Simulation summary

Crystal  Symmetry  System  Method  mh* (harmonic average over directions) [m_0]
SnTeS4  #31  isolated sheet, 4 layers thick  rVV10  0.656